Mn5FeAs4 (100) in C2/m was studied in r²SCAN, where its surface formation energy equals 0.9 J m⁻².
Within r²SCAN+rVV10, RbKZn3Te4 (100) in Ima2 is found to have a surface formation energy of 0.3 J m⁻².
POBr (001) in P2_12_12_1 was studied in r²SCAN+rVV10, where its surface formation energy equals 0.1 J m⁻².
Within r²SCAN, the (010) surface of Ca4GeSi in Cmmm is found to have a surface formation energy of 0.6 J m⁻².
SiSe2 (0001) in P-3m1 was studied in r²SCAN+rVV10, where its surface formation energy equals 0.1 J m⁻².
Within r²SCAN, NaCdSb (010) in Pbca is found to have a surface formation energy of 0.4 J m⁻².
Within r²SCAN+rVV10, CsHfO2F (101) in P4/mmm (terminated at a different atomic plane) (remark: may be polar) is found to have a surface formation energy of 2.5 J m⁻².
Within r²SCAN+rVV10, the (01-12) surface of Rb2Na2Sn2Sb2BrCl in P-3m1 is found to have a surface formation energy of 0.5 J m⁻².
Within r²SCAN, CaSnBi2 (102) in I-42d is found to have a surface formation energy of 0.2 J m⁻².
Within r²SCAN, the (011) surface of Ta3Re in Immm is found to have a surface formation energy of 3.2 J m⁻².
BaBe8As2P4 (103) in Immm was studied in r²SCAN+rVV10, where its surface formation energy equals 0.8 J m⁻².
Within r²SCAN, HfZrAl6 (114) in I4/mmm is found to have a surface formation energy of 1.8 J m⁻².
Within r²SCAN, MnFe6Co2 (110) in C2/m is found to have a surface formation energy of 2.6 J m⁻².
Ca2Ga2O5 (010) in Ima2 was studied in r²SCAN, where its surface formation energy equals 1.3 J m⁻².
Within r²SCAN, the (110) surface of HfTi2O6 in P42/mnm is found to have a surface formation energy of 0.7 J m⁻².
The (110) surface of SiP in P42/m was studied in r²SCAN, where its surface formation energy equals 0.7 J m⁻².